At the HSE06 level, gallium substituting for zinc in triclinic Cs2ZnP2Se6 (space group P-1, no. 2) (substitution level 1/4) (remark: doubtful: the cells may be in different spin or electronic states, so their differences needn't come from the stated change) shows a theoretical widest gap near the Fermi level of 1.784 eV and a theoretical gap between filled and empty levels of 0.000 eV.
According to HSE06, a sheet of TiPtSe4 has a theoretical widest gap near the Fermi level of 1.187 eV and a theoretical gap between filled and empty levels of 1.187 eV.